Simulation summary

clean (0001) surface of ruthenium, reaction CoCp(CO)2 → C7H4CoO2* + H* (by C-H scission; CoCp(CO)2 = dicarbonyl(cyclopentadienyl)cobalt) at a full inhibitor layer of butanethiol (bound by BuSH → C4H9S* + ½ H2; 5.7 per nm²), less one molecule per cell,, A = 1.57 nm² per cell by r2SCAN+rVV10 => Bader charge of the reacting Ru atom at the transition state 0.11 e, Bader charge of the reacting C atom at the transition state -0.20 e, Bader charge of the reacting H atom at the transition state -0.01 e